DFT results

r²SCAN run on Pd₅B₂ (100) in C2/c, terminated by Pd over B finished: out-of-plane displacement of outer palladium atoms (positive away from the slab centre) = -0.08 Å
r²SCAN+rVV10 run on Ba₄WN₄Cl₂ (101) in P2₁/m, terminated by Cl (out of BaCl) over a half-occupied layer of Ba, Ba (out of BaCl) and BaN₂Cl finished: out-of-plane displacement of outer chlorine atoms (positive away from the slab centre) = -0.17 Å
r²SCAN+rVV10 run on Sr₃Ga₂As₄ (110) in C2/c, terminated by a half-occupied layer of Sr over As finished: out-of-plane displacement of outer strontium atoms (positive away from the slab centre) = -0.21 Å
r²SCAN+U+rVV10 run on Cs₂MnBr₄ (001) in Pnma, terminated by Cs over 2 Br finished: out-of-plane displacement of outer cesium atoms (positive away from the slab centre) = 0.01 Å
r²SCAN run on Cu₅O₂(PO₄)₂ (001) in P1̄, terminated by 2 O over Cu finished: out-of-plane displacement of outer oxygen atoms (positive away from the slab centre) = 0.06 Å
r²SCAN run on DyCuAs₂ (102) in P4/nmm, terminated by CuAs over Dy finished: out-of-plane displacement of outer copper atoms (positive away from the slab centre) = -0.35 Å, out-of-plane displacement of outer arsenic atoms (positive away from the slab centre) = 0.01 Å
r²SCAN+rVV10 run on Sr₂PdSb₂ (010) in C2/m, terminated by Sr₂PdSb₂ over Sr₂PdSb₂ finished: out-of-plane displacement of outer palladium atoms (positive away from the slab centre) = -0.32 Å
r²SCAN run on SmAgSi (101̄0) in P6̄2m, terminated by a half-occupied layer of SmAgSi over Ag finished: out-of-plane displacement of outer silver atoms (positive away from the slab centre) = -0.34 Å, out-of-plane displacement of outer silicon atoms (positive away from the slab centre) = -0.05 Å, out-of-plane displacement of outer samarium atoms (positive away from the slab centre) = -0.10 Å
r²SCAN run on Ca3LaIr in C2/m, (11-1) surface, ending in Ca over Ca and CaLa finished: out-of-plane displacement of outer calcium atoms (positive away from the slab centre) = 0.01 Å
r²SCAN run on NbSiSb (001) in P4/nmm, terminated by Sb over Nb finished: out-of-plane displacement of outer antimony atoms (positive away from the slab centre) = 0.07 Å
r²SCAN run on GdVO4 in I41/a, (001) surface, ending in 2 O over GdV finished: out-of-plane displacement of outer oxygen atoms (positive away from the slab centre) = -0.03 Å
r²SCAN+rVV10 run on Ba₂YInSe₅ (010) in Cmc2₁, terminated by Se over InSe finished: out-of-plane displacement of outer selenium atoms (positive away from the slab centre) = -0.04 Å
r²SCAN run on Ca₃CrN₃ (110) in Cmcm, terminated by Ca over N and Ca finished: out-of-plane displacement of outer calcium atoms (positive away from the slab centre) = 0.08 Å
r²SCAN run on BaPdF4 in I4/mcm, (100) surface, ending in 2 F over BaPd finished: out-of-plane displacement of outer fluorine atoms (positive away from the slab centre) = -0.15 Å
r²SCAN run on CaAgAs in P-62m, (10-10) surface, ending in half a plane of CaAgAs over Ag finished: out-of-plane displacement of outer calcium atoms (positive away from the slab centre) = -0.10 Å, out-of-plane displacement of outer silver atoms (positive away from the slab centre) = -0.41 Å, out-of-plane displacement of outer arsenic atoms (positive away from the slab centre) = 0.11 Å
r²SCAN run on K2Zn3(SeO3)4 in C2/c, (100) surface, ending in K over Se finished: out-of-plane displacement of outer potassium atoms (positive away from the slab centre) = -0.41 Å
r²SCAN run on SrInSn (0001) in P6₃/mmc, terminated by a half-occupied layer of Sr over Sn finished: out-of-plane displacement of outer strontium atoms (positive away from the slab centre) = -0.46 Å
r²SCAN run on SrHg2 in Imma, (001) surface, ending in 2 Hg over Sr finished: out-of-plane displacement of outer mercury atoms (positive away from the slab centre) = 0.03 Å
r²SCAN+U run on NiNb₂O₆ (110) in Pbcn, terminated by O over O and NiNb finished: out-of-plane displacement of outer oxygen atoms (positive away from the slab centre) = 0.06 Å
r²SCAN run on GdScO₃ (101̄0) in P6₃/mmc, terminated by ScO₂ over Gd₂O₂ finished: out-of-plane displacement of outer scandium atoms (positive away from the slab centre) = -0.28 Å, out-of-plane displacement of outer oxygen atoms (positive away from the slab centre) = -0.01 Å
r²SCAN run on NbCoB2 in Pnma, (001) surface, ending in B over Nb finished: out-of-plane displacement of outer boron atoms (positive away from the slab centre) = -0.09 Å
r²SCAN run on Y₃Ag₂Al₃ (010) in Cmcm, terminated by 2 Y over 2 Al finished: out-of-plane displacement of outer yttrium atoms (positive away from the slab centre) = -0.14 Å
r²SCAN+rVV10 run on Bi₃O₂Se₃ (100) in I4/mmm, terminated by Bi₃O₂Se₃ over Bi₃O₂Se₃ finished: out-of-plane displacement of outer oxygen atoms (positive away from the slab centre) = -0.23 Å
r²SCAN+rVV10 run on RbLiBr₂ (001) in Cmcm, terminated by a half-occupied layer of RbLiBr over Br finished: out-of-plane displacement of outer rubidium atoms (positive away from the slab centre) = -0.40 Å, out-of-plane displacement of outer lithium atoms (positive away from the slab centre) = -0.23 Å, out-of-plane displacement of outer bromine atoms (positive away from the slab centre) = 0.11 Å